DFT results

crystal, symmetry, system, method, net spin moment [μB/atom]
Ru3CoSi4, Pm, at 6 GPa, LDA, 0.0
Rb2TaVO6, C2/m, -, PBE+U, 0.0
FeAg3, Fm-3m, -, BLYP, 0.7
V2GdGe2, I4/mmm, on the lattice of GdMn2Ge2, LDA (VWN), 1.4